- W2Ti2SeSTe6 [Pm, No. 6], +1.5% isotropic strain within the (001) plane: optB88-vdW electronic density of states near the Fermi level (within about 0.4 eV) 0.387 states/eV per atom, strain-induced change in total energy 4.861 meV/atom, average in-plane normal stress (+ tensile, − compressive) 1.957 GPa
- TiMoN2 [P-6]: PW91 electronic density of states near the Fermi level (within about 0.4 eV) 0.201 states/eV per atom
- ZrTiN2 [Cmmm], +0.5% biaxial strain in the (010) plane: LDA electronic density of states near the Fermi level (within about 0.4 eV) 0.394 states/eV per atom
- TaMoN2 [P-6, No. 174], +2% uniaxial deformation along [11-20]: PBEsol electronic density of states near the Fermi level (within about 0.4 eV) 0.456 states/eV per atom, strain-induced change in total energy 3.898 meV/atom, uniaxial stress (tension positive) 5.783 GPa
- NiSe2 [Pa-3, No. 205]: PBE electronic density of states near the Fermi level (within about 0.4 eV) 0.603 states/eV per atom
- Mo3ReS8 [P-6m2, No. 187]: LDA electronic density of states near the Fermi level (within about 0.4 eV) 0.268 states/eV per atom
- D024 HfPd3 [P63/mmc]: vdW-DF-cx electronic density of states near the Fermi level (within about 0.4 eV) 0.158 states/eV per atom
- PdFe [R-3m, No. 166]: r2SCAN (remark: not the ground state) electronic density of states near the Fermi level (within about 0.4 eV) 0.802 states/eV per atom, largest atomic spin magnetic moment 3.011 Bohr magnetons [lab value: PdFe (CuAuI type, P4/mmm): ordered moment = 2.85 μB (for Fe)]
- NbWAl10 [P312], +0.75% biaxial strain in the (0001) plane: PBE (remark: doubtful) electronic density of states near the Fermi level (within about 0.4 eV) 0.314 states/eV per atom
- TaRuN2 [P-6]: r2SCAN electronic density of states near the Fermi level (within about 0.4 eV) 0.637 states/eV per atom
- Fe7Co4Ni3 [P4/mmm, No. 123], -2.25% uniaxial deformation along [001]: r2SCAN electronic density of states near the Fermi level (within about 0.4 eV) 0.769 states/eV per atom, spin polarisation in the vicinity of the Fermi level -66.31 %, largest atomic spin magnetic moment 3.041 Bohr magnetons
- W2MoReS8 [P-6m2, No. 187], at a pressure of 1.5 GPa: r2SCAN+D3(BJ) electronic density of states near the Fermi level (within about 0.4 eV) 0.277 states/eV per atom